Task: estimate the rev-vdW-DF2 result for the reaction Al(C2H5)Br2* → Al(C2H5)Br* + Br* on Al-terminated D023-ZrAl3(110).
Answer: Al-Br bond length in the transition state (breaking bond) 3.05 Å, TS imaginary mode frequency with a frozen slab (absolute value) 40 cm⁻¹, net charge on the adsorbate at the saddle point (Bader partitioning) -1.17 e and zero-point energy contribution to the forward activation barrier -0.01 eV